DFT results

With HSE06, we obtain for Li3YSc2S3Te3 (P31m) (remark: doubtful: it includes the strain energy of another functional's geometry) an energy relative to the composition-weighted average of LiYSTe and LiScSTe in their P3m1 forms of 4.391 meV/atom.